| Formula | Symmetry | Case | Functional | Remark | Defect formation energy [eV] |
|---|---|---|---|---|---|
| Ga₆N₃P₂As | #6 | neutral V_{N} (site 1 of 3), pure-element reservoirs, 24-atom supercell | hybrid DFT (HSE06) | doubtful: it includes the strain energy of another functional's geometry | 2.36 |
| CdHg₄ZnS₆ | #8 | neutral Znᵢ, pure-element reservoirs, 36-atom supercell | DFT (PBEsol) | - | 1.63 |